DFT results

titanium vanadium germanide (TiVGe4) [F222, orthorhombic] | DFT-r2SCAN | λ 0.365 | average distance an electron travels between collisions at 300 K 7.973 nm
Ru-Ni-Al compound Ru3Ni2Al5 [P2/m, monoclinic] | DFT-r2SCAN | λ 0.099 | average distance an electron travels between collisions at 300 K 32.46 nm